Simulation summary

Q: What does r²SCAN+rVV10 shifted to the HSE06 gap give for orthorhombic C<sub>6</sub>H<sub>4</sub>N<sub>4</sub>S [No. 60]?
A: The onset of direct absorption at 1 per μm is 3.17 eV, the calculated onset above band gap is 0.13 eV, the onset of direct absorption at 10 per μm is 3.43 eV, the direct absorption at 589 nm is 0.00 per μm and the efficiency of an ideal solar cell 0.5 μm thick by direct absorption is 3.2 %.

Q: What does r²SCAN shifted to the HSE06 gap give for HfF4 [P21/c]?
A: The onset of direct absorption at 1 per μm is 9.01 eV, the calculated onset above band gap is 0.29 eV, the onset of direct absorption at 10 per μm is 9.44 eV, the direct absorption at 589 nm is 0.00 per μm and the efficiency of an ideal solar cell 0.5 μm thick by direct absorption is 0.0 %.